Simulation summary

Crystal  Symmetry  Theory  Result
ZrSe₅  Cmcm, #63  rev-vdW-DF2  calculated band gap 0.0 eV
Bi16Sc15AsO48  R3  r²SCANh  calculated band gap 3.2 eV
MnPd₂Cu₅  Pbam, #55  r²SCAN  average volume per atom 13 Å^3/atom
calcium hexafluoroplatinate (CaPtF₆)  R-3, #148  r²SCAN+rVV10  magnetic moment per atom 0.0 μ_B/atom
La₈SnBi₅  I-4, #82  r²SCAN  largest atom-resolved magnetic moment 0.27 μB; magnetization 0.11 T; abs(P(EF)) 53 %; energy change from FM to the most stable non-FM ordering 13 meV per magnetic atom
ZrVFe  Amm2, #38  r²SCAN  largest atom-resolved magnetic moment 2.40 μB; magnetization 0.18 T; abs(P(EF)) 30 %
ZrSn(BO3)2  R-3  r²SCAN+rVV10  magnetic moment per atom 0.0 μ_B/atom
Ca7YF16  Fm-3m  PBE0  average volume per atom 14 Å^3/atom
(112) D022 TaPd₃ surface  -  r²SCAN  work function Φ 4.9 eV
Mn₃FeCo₄  P4/mmm, #123  r²SCAN  ρ 8.25 g/cm³; E_hull (compound itself excluded from the hull) 48 meV per atom; cohesive energy 4.31 eV per atom; N(EF) 0.64 per eV per atom
Zr₃InC  Cmcm, #63  r²SCAN  average volume per atom 19 Å^3/atom
Sc₂MgHf  P4/mmm, #123  r²SCAN  incompressibility 63 GPa